DFT results

tantalum carbide (Fm3̄m), S bound to the C vacancy, S adjacent to 6 Ta and 12 C, including the cost of creating the vacancy, H₂S as S source with H₂ as by-product, elemental reservoir for the removed C | RPBE on rescaled r2SCAN geometries (remark: not checked against measurements) | solution energy E_sol excluding zero-point energy 2.19 eV | solution energy E_sol with r²SCAN ZPE 2.13 eV
amorphous oxide with a metal composition of In:Ga:Zn = 4:1:1, In atom (bonded to 5 O and 1 H; to 6 O without the defect; 1.89 Å from the defect) at an O vacancy with one H 4.1 Å away (charge -1; as H on metal; the missing O was bonded to 3 In and 1 Ga; the metals nearest to the vacant site are In at 1.6 Å, In at 1.7 Å, In at 2.5 Å, In at 3.3 Å and In at 3.4 Å) | r2SCAN (remark: not checked against measurements; a learned potential made the glass; it may ionize in a larger cell; metals trap two of the electrons, and in HSE06 such forms are almost never as stable as charge +1; without the cell's charged background, about 0.2 eV higher per unit of positive charge; with the core hole its sign may differ) | initial-state ΔBE(In 1s) vs. the In mean in the defect-free film -0.15 eV | initial-state ΔBE(In 1s) vs. the same atom without the defect 0.07 eV
SiH₂CH₃ on Me-amd-precovered Ni/Si-terminated NiSi(111) (1.9 Me-amd/nm²), 1.54 nm² cell, Me-amd: N,N'-dimethylacetamidinate | r2SCAN+rVV10//rev-vdW-DF2 (remark: the same calculation in rev-vdW-DF2 missed its lab check on clean surfaces; the layer rearranges into a higher form than its reference, and a lower one may exist; the search may have missed a lower arrangement of the layer; the clean surface's cell may differ in width) | adsorption energy penalty vs. the clean surface (positive = weaker binding) 0.31 eV
amorphous In-Ga oxide (In:Ga = 3:1), O atom (bonded to 3 In; to 4 In without the defect; 2.37 Å from the defect) (the lower in coupling of 2 such) at interstitial H (charge -1; as a hydroxyl; nearest metals In at 2.4 Å, In at 2.6 Å, In at 2.8 Å, In at 2.8 Å and In at 3.5 Å) | r2SCAN (remark: such values missed their lab check; a learned potential made the glass; it may ionize in a larger cell; metals trap two of the electrons, and in HSE06 such forms are almost never as stable as charge +1; includes a lasting rearrangement of the glass) | NQCC C_Q for ¹⁷O 4.06 MHz | quadrupolar asymmetry 0.08
cubic gallium phosphide, vacancy-H pair (V_Ga–Hᵢ), charge 0, spin 1, about C3v symmetry, nucleus: Ga with 4 P at 2.36 to 2.38 Å, 2.36 Å from the atom with the most spin, mean of 6 alike | PBEsol on HSE06 geometries (remark: rough, as it's sensitive to the k-mesh; the isotropic part lacks core polarization) | gallium-69 contact hyperfine constant -4.56 MHz | Ga-69 dipolar hyperfine constant A_dip (A∥ = A_iso + 2A_dip) 2.84 MHz
rutile TiO₂ with 3 substitutional B_Ti and 1 interstitial B in 12 formula units, lowest-energy configuration found, relaxed to zero stress, space group P1, parent rutile axes with a ≤ b | r2SCAN+rVV10 (remark: not checked against measurements; the rutile cell is partly reconstructed; the rutile cell can't hold a distortion that may lower it; the cell is polar, so this may be a frozen ferroelectric's response; undoped rutile TiO2 comes out much too soft; includes local shifts around the defects) | ionic polarization calculated from formal charges 39.8 μC/cm²
Si0.5Ge0.5(100)-(2×1), with one Cl on each dimer atom, surface Ge atom (bonded to 3 Ge, and to O of the adsorbate; 3.3 Å below the adsorbate-free surface's top heavy atom) beside reacted O3 (split into 2 × O (on Si) and O (on Ge and Si)), coverage 0.82 per nm² | r2SCAN on r2SCAN+rVV10 geometries (remark: one random arrangement of the alloy; other products may be lower) | Bader atomic charge q(Ge) in the electronic ground state 0.62 e | Bader atomic charge q(Ge) in the core-hole final state, hole charge counted 0.41 e
wurtzite aluminum nitride, Zn substituting for Al, charge +1, spin 1, about Cs symmetry, nucleus: N with 3 Al at 1.86 to 1.91 Å and 1 Zn at 1.92 Å, 3.27 Å from the atom with the most spin, mean of 2 alike | r2SCAN on HSE06 geometries | ¹⁴N quadrupole coupling constant e²qQ/h 1.57 MHz | Voronoi atomic spin population ρ 0.172 electrons
Ga-Zn-O in the amorphous phase (Ga:Zn at. ratio 2:1), nearest metal to an H on metal at an O vacancy holding one H (charge -1; with two electrons trapped on metals) | HSE06 on r2SCAN geometries (remark: such values missed their lab check; a learned potential made the glass; some sites may ionize in a larger cell; some sites include a lasting rearrangement of the glass) | mean abs(C_Q) of ⁷¹Ga for 20 sites with Ga as that atom 20.9 MHz | minimum magnitude of C_Q(⁷¹Ga) over 20 such Ga sites 7.8 MHz | maximum absolute ⁷¹Ga quadrupolar coupling constant C_Q among 20 sites where that atom is Ga 40.4 MHz | standard deviation (1σ) of the magnitude of the ⁷¹Ga quadrupolar coupling constant C_Q over 20 sites where that atom is Ga 8.5 MHz | ⁷¹Ga mean absolute C_Q over 11 sites bonded to 3 O and 1 H 21.7 MHz | ⁷¹Ga mean absolute C_Q over 9 sites bonded to 4 O and 1 H 20.0 MHz
zinc-blende gallium arsenide (F4̄3m), Be-Si pair (Be_Ga–Si_Ga), charge 0, atom: Si with 4 As at 2.39 to 2.41 Å, part of the defect | PBEsol ΔSCF on r2SCAN geometries (remark: such values missed their lab check; one k-point can split like atoms by about 0.3 eV; the frozen core may make Si's shifts 10 to 20% too large; less sure, as charge may have moved towards the hole) | Si 2p core-level shift with respect to Si_Ga in the +1 charge state -0.25 eV
Mg1 Se2 Zn1 (P4̄m2), Ta substituting for Mg, chemically ordered alloy | DD-RSH-CAM | highest stable charge q 3 e
α-quartz SiO₂(101̄0) with 7.6 vicinal ≡Si-OH per nm², O atom (bonded to O and Si of the surface) of adsorbed atomic O, adsorption density 0.76 nm⁻² | HSE06 ΔSCF on r2SCAN+rVV10 geometries (remark: its lab check passed, but had no case like this; at best metastable, as a reacted form is lower; a bond of the surface opens; less sure, as electrons probably drifted into a level that the hole pulls down) | E_B(O 1s) (adsorbate-free surface E_vac = 0, calibrated to one experimental line) 539.32 eV | O 1s CLS relative to the substrate component 1.23 eV
diamond(111), with one H on each top C atom, etch step (*C)3CH + I(g) → (*C)3C• + HI(g) (I• taking H), 0.88 nm² cell | r2SCAN+rVV10 (remark: not checked against measurements; the gas has taken charge in one state, which semilocal DFT tends to put too low; without the halogen atom's spin-orbit coupling) | adsorption energy E_ads prior to reaction, with negative values for exothermic adsorption -0.78 eV
β-Ga2O3 (C2/m), Ca on Ga's site next to a vacancy of O, on the Ga site with 6 O neighbours at a mean 2.00 Å and the O site with 3 Ga neighbours at a mean 1.87 Å, net spin 1 μB at charge 0 and 0 μB at charge -1, in a metastable form at charge 0 | HSE06 (remark: one charge is never the lowest (negative U); such barriers missed their lab check, and real ones can be far lower) | electron capture barrier E_b (classical, CCD, initial charge state q = 0) 0.04 eV | activation barrier for capture of an electron at charge 0, Marcus model 0.06 eV
reaction Ru(CH2CHCHCH2)(PhEt)* + O* → Ru(CH2CHCHCH)(PhEt)* + OH* on Ru(0001) precovered with 7.5 O per nm², 1.59 nm² cell, PhEt: ethylbenzene | RPBE//rev-vdW-DF2 (remark: an adsorbate's ring lies on the surface, and has nearly left its metal; an adsorbed state may be short-lived; the barrier may be far too high, as the path may not begin at the reactant's lowest pose) | E_TS − E_IS, with the reactants adsorbed separately as the initial state 2.12 eV
ditungsten nitride (I4₁/amd), Ni substituting for W | optB86b-vdW on r2SCAN geometries (remark: not checked against measurements; the host's order may not be its lowest) | Ni impurity formation energy, referenced to bulk Ni and bulk W 0.14 eV
clean Ta(110), Si atom (bonded to 2 N and 2 C) of intact adsorbed SiMe2(NMe2)2, adsorption density 0.81 nm⁻² | r2SCAN ΔSCF on r2SCAN+rVV10 geometries (remark: its lab check passed, but had no case like this; at best metastable, as a reacted form is lower) | Si 2p3/2 BE (vs. E_F, one-point calibration to experiment) 102.13 eV
H-covered AlN(000-1), neutral Y atom on Al's site, H on three top atoms in four, 1.00 nm² cell | RPBE//r2SCAN+rVV10 (remark: r2SCAN+rVV10 missed its lab check) | segregation energy from the sixth atomic layer to the second atomic layer (negative if favourable) -0.31 eV
Ti substituting for Mo at the coincidence interface of tetragonal MoSi2(110) with Ti-terminated TiN(111), areal solute density 1/0.71 nm⁻², commensurate 4:9 surface cells, θ = 0.1°, ε(TiN) = 0.9%, 0.6% | r2SCAN (remark: this method missed its lab check; an idealized interface, with no sites tried inside the TiN; may not be fully relaxed; the conductor would break within itself first) | effect of solute on work of separation, per solute atom, Rice-Wang (positive = cohesion-enhancing, negative = embrittling), TiN-side fracture surface carrying the solute 2.00 eV | change in work of separation per unit area, solute on the TiN fracture surface 0.45 J m⁻²
the second transition state in the aqueous cleavage of the Si-O bond of Si(CH3)2(OH)-OSi(OH)3 (a cluster model of a low-k organosilicate) by H2F3⁻, 3 further explicit waters, etchant at 1 mol/L, associative path; at this point: Si-O breaks | ωB97M-V/SMD//B3LYP-D4 | Si-O Wiberg bond order (bond to the leaving group) 0.22 | IAO atomic charge at the Si centre 1.72 e | IAO atomic charge on the departing O atom -0.89 e
sinoite (disilicon dinitride oxide), N-N pair (N_O–N_O), charge -1, spin 1/2, about Cs symmetry, nucleus: N with 2 Si at 1.70 Å, part of the defect and with the most spin | PBEsol on HSE06 geometries (remark: this charge is never the stable one) | isotropic hyperfine parameter A_iso of ¹⁴N 16.6 MHz | ¹⁴N dipolar HFCC A_dip (A∥ = A_iso + 2A_dip) 29.0 MHz | ¹⁴N quadrupole coupling constant e²qQ/h 3.86 MHz | Voronoi atomic spin population ρ 0.635 electrons
gaseous CoCp(py), name: (cyclopentadienyl)(pyridine)cobalt | ωB97M-V//ωB97X-D3(BJ) (remark: spin-contaminated) | C-centred 2p character of the orbital holding the additional electron in the structurally relaxed anion 61 % | N-centred 2p character of the orbital holding the additional electron in the structurally relaxed anion 21 % | Co-centred 3d character of the orbital holding the additional electron in the structurally relaxed anion 14 % | excess-electron orbital RMS radius (optimised anion) 2.2 Å
bilayer of GaSe-type GaInS2 (S-Ga-In-S from the bottom) on SnSe2 in AbC AbbA stacking, bottom-up stacking notation, uppercase anions, strained into a commensurate 1×1 cell | LDA (remark: not checked against measurements) | valence band edge referenced to the upper vacuum level -6.253 eV | E_CBM w.r.t. the vacuum above the top surface -5.629 eV
the reaction HCOOH* → HCO* + OH* on Mo(110) precovered with 4.5 N(CH3)2 per nm², 1.12 nm² cell | RPBE//rev-vdW-DF2 (remark: the layer rearranges into a higher form than its reference, and a lower one may exist) | E_TS − E(separately adsorbed products) 1.79 eV | transition-state energy relative to that on the clean surface, both referenced to the gas phase 1.49 eV
hydrogen interstitial defect in a-In-W-O, In/W = 5/1, simulation cell of 165 atoms, sample ID 4 | HISS + transition-state theory with r2SCAN prefactors (remark: a learned potential made the glass; the activation energy is too high, to judge by measurements on In-Ga-Zn oxides) | log₁₀(D / cm² s⁻¹) at 100 °C for E_F = E_CBM, including trapping at q = -1 -21.5 | log₁₀(D / cm² s⁻¹) at 200 °C for E_F = E_CBM, including trapping at q = -1 -17.2 | log₁₀(D / cm² s⁻¹) at 300 °C for E_F = E_CBM, including trapping at q = -1 -14.4 | log₁₀(D / cm² s⁻¹) at 400 °C for E_F = E_CBM, including trapping at q = -1 -12.5
Fe_Mo+O_S complex, two substituents on neighbouring sites, in isolated free-standing monolayer 2H-MoS₂ | r2SCAN+rVV10 (remark: such values missed their lab check) | ε(0/+) − E_v 0.31 eV | E_c − ε(0/+) 1.46 eV | Fermi-level position of the +1/0 charge-state transition, with the vacuum level as zero -5.85 eV | ε(−/0) − E_v 1.24 eV | E_c − ε(−/0) 0.53 eV | Fermi-level position of the 0/-1 charge-state transition, with the vacuum level as zero -4.92 eV
gas-phase abstraction Ti(CH3CH(CH3)O)4 + H → Ti(CH3CH(CH2)O)(CH3CH(CH3)O)3 + H2 | ωB97M-V//ωB97X-D3(BJ) | κ_Eck at 100 °C for the highest-lying TS 3.3 | κ_Eck at 200 °C for the highest-lying TS 2.1 | κ_Eck at 300 °C for the highest-lying TS 1.6 | κ_Eck at 400 °C for the highest-lying TS 1.4
amorphous oxide with a metal composition of In:Ga:Zn = 2:3:1, O atom (neighbours Zn at 2.06 Å (which has 5 O), In at 2.14 Å (5 O), In at 2.17 Å (6 O), In at 2.30 Å (6 O)), pristine, quenched model 8, 1 eV broadening, energies calibrated against the measured ZnO peak | r2SCAN with half a core hole (remark: such values missed their lab check; a learned potential made the glass) | O K-edge XANES onset energy at σ = 0.25 Mb 531.65 eV | centroid energy of the O K-edge absorption spectrum between 528 and 548 eV 538.20 eV | energy of the 1st of 4 peaks in the oxygen K-edge X-ray absorption spectrum 533.4 eV | photon energy of O K-edge absorption peak 2 of 4 534.7 eV | energy of the 3rd of 4 peaks in the O K-edge XAS spectrum 538.8 eV | O K-edge XAS peak position (4th of 4 peaks) 542.1 eV
boron phosphide (F4̄3m), cleavage along the (111) plane, cleaved between atomic layers 1.96 Å apart, one surface B-terminated and the other P-terminated | HSE06 on r2SCAN geometries (remark: not checked against measurements; may be of another magnetic state; may depend on the slab's thickness) | relaxed work of separation W_sep in the 1×1 surface cell (both surfaces combined) 5.45 J m⁻²
the reactant complex of the gas-phase reaction Ta(N(CH3)2)5 + SiH3OH → Ta(N(CH3)2)4(OSiH3) + HN(CH3)2, singlet; second reactant: a molecular model of a lone silanol, in its smallest model; surface modeled: silica | r2SCAN-D4//ωB97X-D3(BJ) (remark: not checked against measurements) | 298 K enthalpy referenced to the isolated reactants -24.4 kJ mol⁻¹
amorphous oxide with a metal composition of In:Ga:Zn = 3:1:1, O atom (bonded to 2 In, 1 Ga and 1 Zn; 3.56 Å from the defect) at an O vacancy (charge +2; the missing O was bonded to 2 In and 2 Zn; nearest metals Zn at 2.2 Å, In at 2.5 Å, Zn at 2.6 Å, In at 2.7 Å and Zn at 3.6 Å) | r2SCAN (remark: not checked against measurements; a learned potential made the glass; without the cell's charged background, about 0.2 eV higher per unit of positive charge; with the core hole its sign may differ) | initial-state ΔBE(O 1s) vs. the O mean in the defect-free film 0.75 eV | initial-state ΔBE(O 1s) vs. the same atom without the defect 0.22 eV
In substituting for one Mo atom at a depth of 2.4 Å in Si-terminated hexagonal MoSi₂(101̄1) | r2SCAN+rVV10 on rescaled rev-vdW-DF2 geometries (remark: the same calculation in rev-vdW-DF2 missed its lab check on pure metals; metastable, as a structure with a displaced host atom lies over 1 eV lower) | energy change on replacing one molybdenum atom with indium drawn from gaseous InH₃ less 3/2 H₂, the removed atom going to solid molybdenum 2.16 eV | segregation energy relative to the equivalent site 4.6 Å below the surface (negative if this site is favored) -0.63 eV